* wz-CoO(0001) with 5.7 bridging OH nm⁻², as a model of the native oxide on cobalt, reaction C3H9OSi* + H* → C3H10OSi at a full inhibitor layer of (dimethylamino)trimethylsilane (bound by SiMe3(NMe2) + H* → SiC3H9* + C2H7N; 2.8 per nm²), 1.40 nm² cell: transition-state theory on HSE06-D3(BJ)//r2SCAN+rVV10 (remark: r2SCAN+rVV10 missed its lab check on layers' densities and losses) −k_B d ln k_des/d(1/T) of the gaseous product at 250 °C 1.27 eV, log10 k in s⁻¹ for the product desorption step at 250 °C 5.5
* amorphous HfO2 surface with an OH density of 6.7 nm⁻², reaction C6H15OSi* + H2O → C6H16OSi + OH* at a full inhibitor layer of butyl(dimethylamino)dimethylsilane (bound by SiMe2(nBu)(NMe2) + H* → SiC6H15* + C2H7N; 2.5 per nm²), 1.19 nm² cell, gas at 10 Pa: transition-state theory on rev-vdW-DF2//r2SCAN+rVV10 (remark: r2SCAN+rVV10 missed its lab check on layers' densities and losses; one patch of a glass that a learned potential made; other bonds change too) −k_B d ln k_des/d(1/T) of the gaseous product at 250 °C 0.91 eV, log10 k in s⁻¹ for the product desorption step at 250 °C 10.8
* amorphous SiO2 surface with an OH density of 4.1 nm⁻², reaction C4H7O2* + H2O → nPrCOOH + OH* at a full inhibitor layer of butanoic acid (bound by nPrCOOH + OH* → C4H7O2* + H2O; 3.4 per nm²), 1.45 nm² cell, gas at 10 Pa: transition-state theory on HSE06-D3(BJ)//r2SCAN+rVV10 (remark: r2SCAN+rVV10 missed its lab check on layers' densities and losses; one patch of a glass that a learned potential made; the slab has a lower form) −k_B d ln k_des/d(1/T) of the gaseous product at 250 °C 1.03 eV, log10 k in s⁻¹ for the product desorption step at 250 °C 9.1
* a-Si3N4 with 4.3 NH2/nm² and 4.3 NH/nm², reaction N-H* + Co(iPr-amd)2 → N-Co(iPr-amd)* + HiPr-amd (Co(iPr-amd)2 = bis(N,N'-diisopropylacetamidinato)cobalt), 2.33 nm² cell, gas at 10 Pa: transition-state theory on ωB97M-V//r2SCAN+rVV10 (remark: not checked against measurements; its edge-sharing tetrahedra may be unusually reactive; one patch of a glass that a learned potential made; the slab has a lower form) −k_B d ln k_des/d(1/T) of the gaseous product at 250 °C 1.04 eV, log10 k in s⁻¹ for the product desorption step at 250 °C 9.3